| compound | case | method | remark | result |
|---|---|---|---|---|
| the gas-phase dissociation ZnCl2(thf)⁻ → ZnCl(thf) + Cl⁻ | thf: tetrahydrofuran | ωB97M-V//ωB97X-D3(BJ) | not checked against measurements | 0 K dissociation energy 1.66 eV |
| amorphous InGaZnO4 | Zn atom (bonded to 4 O; 3.06 Å from the defect) at an O vacancy (charge +2; the missing O was bonded to 3 In and 1 Ga; nearest metals Ga at 2.1 Å, In at 2.3 Å, In at 2.4 Å, In at 2.5 Å and Zn at 3.1 Å) | r2SCAN | not checked against measurements; a learned potential made the glass; includes a lasting rearrangement of the glass; without the cell's charged background, about 0.2 eV higher per unit of positive charge; with the core hole its sign may differ | ΔE_B(Zn 1s, initial state) with respect to the pristine-film Zn average -0.12 eV; Zn 1s binding energy shift in the initial-state approximation, relative to the same atom without the defect -0.17 eV |